{"compound": "CaAl2Si2-type Mg2BaAs2", "method": "HISS", "calculated HISS band gap [eV]": 1.90, "calculated difference between the lowest direct and fundamental band gaps (E_dir − Eg) in HISS [eV]": 0.61}
{"compound": "MgCuAgSiS4", "space_group": "Pc", "method": "HISS", "calculated HISS band gap [eV]": 3.46, "calculated difference between the lowest direct and fundamental band gaps (E_dir − Eg) in HISS [eV]": 0.00}